DFT results

compound  symmetry  theory  remark  threshold energy for direct absorption of 1 per micrometer [eV]  calculated absorption threshold measured from the band-gap energy [eV]  threshold energy for direct absorption of 10 per micrometer [eV]  α_dir(589 nm) [per μm]  η_max of an ideal 0.5 μm thick solar cell (direct transitions only) [%]
Hg₂Mn₃O₈  C2/m, no. 12  r2SCAN+U shifted to the HSE06 gap  -  2.86  0.17  3.39  0.00  5.9
Li₄InSbO₆  C2, no. 5  r2SCAN shifted to the HSE06 gap  -  5.26  0.41  5.78  0.00  0.0
Bi2MnScO6  C2/c  r2SCAN+U shifted to the HSE06 gap  -  3.36  0.03  4.24  0.00  1.6
Li₂AgAlF₆  R3, no. 146  r2SCAN shifted to the HSE06 gap  -  6.24  0.86  8.72  0.00  0.0
C₈H₁₆Cl₃N₄S₂Sb  P1̄, no. 2  r2SCAN+rVV10 shifted to the HSE06 gap  -  3.91  0.10  3.94  0.00  0.1
KPbCrF₆  P3̄1c, no. 163  r2SCAN+U shifted to the HSE06 gap  -  5.31  0.23  6.80  0.00  0.0
C₁₄H₈Mn₂MoN₁₂  P1̄, no. 2  r2SCAN+rVV10 shifted to the HSE06 gap  -  3.50  0.14  4.54  0.00  1.0
TlTbMgBr₆  P3̄1c, no. 163  r2SCAN+rVV10 shifted to the HSE06 gap  4f levels left out  4.82  0.35  4.97  0.00  0.0